MS-PBEl predicts that CaCu2Al2 (P4/nmm, No. 129) (remark: doubtful: it includes the strain energy of another functional's geometry) has a formation energy per atom of -0.3 eV per atom. DFT-r2SCAN predicts that Sc3GaO (P6_3/mmc, No. 194) has a formation energy per atom of -1.6 eV per atom.